First-principles data

compound & symmetry & method & result \\
\hline
AlGa$_2$Ti$_4$Ge$_5$ & I-4m2, tetragonal & r2SCAN & elastic constant C$_{11}$ 221 GPa; elastic constant C$_{12}$ 100 GPa; elastic constant C$_{13}$ 60.1 GPa; elastic constant C$_{33}$ 187 GPa; elastic constant C$_{44}$ 89.0 GPa; elastic constant C$_{66}$ 124 GPa \\
Y$_6$SiSe$_2$S$_3$ & C2/m, monoclinic & r2SCAN & elastic constant C$_{44}$ 71.7 GPa; elastic constant C$_{55}$ 71.8 GPa; elastic constant C$_{66}$ 53.1 GPa; elastic constant C$_{15}$ -23.1 GPa; elastic constant C$_{25}$ 23.0 GPa; elastic constant C$_{35}$ 0.4 GPa \\
Pd3B & Pnma & r2SCAN & elastic constant C$_{44}$ 33.2 GPa; elastic constant C$_{55}$ 67.7 GPa; elastic constant C$_{66}$ 60.3 GPa \\
Zn$_{11}$CuY & C2/m, monoclinic & r2SCAN & elastic constant C$_{46}$ 0.7 GPa \\
Sm$_4$Na$_5$Si$_4$O$_{16}$F & I-4, tetragonal & r2SCAN & elastic constant C$_{16}$ -2.4 GPa \\
zeta-Mn2N & Pbcn & r2SCAN & elastic constant C$_{11}$ 212 GPa; elastic constant C$_{12}$ 68.4 GPa; elastic constant C$_{13}$ 50.1 GPa; elastic constant C$_{22}$ 226 GPa; elastic constant C$_{23}$ 56.8 GPa; elastic constant C$_{33}$ 216 GPa \\
GaAlN2 & Pmc21 & r2SCAN & elastic constant C$_{44}$ 108 GPa; elastic constant C$_{55}$ 107 GPa; elastic constant C$_{66}$ 123 GPa \\
Zn$_6$PtIr & Pmm2, orthorhombic & r2SCAN & elastic constant C$_{44}$ 36.6 GPa; elastic constant C$_{55}$ 50.7 GPa; elastic constant C$_{66}$ 36.1 GPa \\